Simulation summary

Fe2Si (diiron silicide) (#164), -0.8% uniaxial deformation along [0001] by LDA+SOC -> net magnetization 0.64 Bohr magnetons per atom
Co3MoW2 (#25), ε_biax = +2.4% in the (010) plane, all other strains zero by HISS -> theoretical band gap 0.00 eV
Bi2FeAlO6 (P4/mmm) by MACE-MPA-0 (machine-learned potential) -> bulk elastic modulus 134 GPa
CdB2O3F2 (#157) by HSE06 (remark: doubtful: it includes the strain energy of another functional's geometry) -> E_form -2.38 eV per atom
RuLaNaCsO6 (#216) by LDA -> DOS within ~0.2 eV of EF 0.507 states/eV per atom
GaV2S4 (#141) by r²SCAN -> E_form -1.15 eV per atom
V5MgO12 (#5) by PBEsol -> DOS within ~0.4 eV of EF 0.371 states/eV per atom, spin polarization near the Fermi level 50.75 %, largest atomic spin magnetic moment 1.383 Bohr magnetons
Al4Ni3Rh (#123) by SevenNet-0 (machine-learned potential) -> elastic stiffness coefficient c44 58.46 GPa, Poisson's ratio (Voigt–Reuss–Hill average) 0.408
BaSr2Ti3O9 (P4/mmm), +1% biaxial strain in the (100) plane by PBEsol -> theoretical band gap 1.76 eV
SnNi4Pt3 (#12) by r²SCAN -> volume per atom 13.4 Å^3/atom
YGe2 (#191), keeping the YSi2 lattice by r²SCAN -> DOS within ~0.2 eV of EF 0.536 states/eV per atom, avg. Fermi velocity vF 7.372 10⁵ m/s
AlZrHf (#194) by r²SCAN -> volume per atom 20.1 Å^3/atom
MgH12TeO9 (#146) by LDA (remark: doubtful: it includes the strain energy of another functional's geometry) -> E_form -1.48 eV per atom
InTlLaSbSe4 (#10) by PET-MAD-S 1.6 (machine-learned potential) -> volume per atom 30.4 Å^3/atom
Cr2B (I4/mcm), +2% biaxial strain in the (001) plane, other dimensions held by LDA -> theoretical band gap 0.00 eV; vs experiment: unstrained Cr2B (tetragonal, I4/mcm): band gap 0 eV (metallic, no gap)
Pt3Y2Ca (#123) by r²SCAN -> E_form -1.21 eV per atom